First-principles data

Q: What does DFT-r2SCAN give for Sr2Pd6Bi (C2/m)?
A: The strontium 4d density of states at the Fermi energy per eV per strontium atom is 0.27, the palladium 4d density of states at the Fermi energy per eV per palladium atom is 0.37, the bismuth 6s density of states at the Fermi energy per eV per bismuth atom is 0.078 and the bismuth 6p density of states at the Fermi energy per eV per bismuth atom is 0.84.